{"compound": "Pb2C", "space_group": "I-4m2", "method": "PET-OMat-S (machine-learned potential)", "remark": "without LO-TO splitting", "highest zone-center phonon [cm⁻¹]": 493}
{"compound": "BaCF", "space_group": "C2/m", "method": "r2SCAN+D3(BJ)-ATM", "remark": "without LO-TO splitting", "highest zone-center phonon [cm⁻¹]": 1913}
{"compound": "trigonal K2SnSTe2", "space_group": "P3m1", "method": "DFT (PBEsol)", "remark": "without LO-TO splitting", "highest zone-center phonon [cm⁻¹]": 219}
{"compound": "CoGe2", "space_group": "Cmce", "method": "DFT (PBEsol)", "remark": "without LO-TO splitting", "highest zone-center phonon [cm⁻¹]": 299}
{"compound": "orthorhombic ordered In0.2Ga0.4Al0.4N", "space_group": "Imm2", "method": "PET-MAD-S 1.6 (machine-learned potential)", "remark": "without LO-TO splitting", "highest zone-center phonon [cm⁻¹]": 767}
{"compound": "sinoite (Si2N2O)", "method": "PET-OMAD-S (machine-learned potential)", "remark": "without LO-TO splitting", "highest zone-center phonon [cm⁻¹]": 1055}
{"compound": "tetragonal NbPt2Zn3", "space_group": "P4/mmm", "method": "PET-OMat-S (machine-learned potential)", "remark": "without LO-TO splitting", "highest zone-center phonon [cm⁻¹]": 215}
{"compound": "monoclinic Al2Te3", "space_group": "Cc", "method": "DFT (PBEsol)", "remark": "without LO-TO splitting", "highest zone-center phonon [cm⁻¹]": 353}
{"compound": "orthorhombic AuZn", "space_group": "Pnma", "method": "DFT (PBEsol)", "remark": "without LO-TO splitting", "highest zone-center phonon [cm⁻¹]": 206}
{"compound": "trigonal MgYAlSn2", "space_group": "P3m1", "system": "with the lattice vectors of MgYAlGe2", "method": "DFT (r2SCAN)", "remark": "without LO-TO splitting", "highest zone-center phonon [cm⁻¹]": 327}
{"compound": "rhombohedral ScInS2", "space_group": "R-3m", "method": "DFT (PBEsol)", "remark": "without LO-TO splitting", "highest zone-center phonon [cm⁻¹]": 316}
{"compound": "beta-cristobalite AlPO4", "space_group": "F-43m", "method": "DFT (PBEsol)", "remark": "without LO-TO splitting", "highest zone-center phonon [cm⁻¹]": 1167}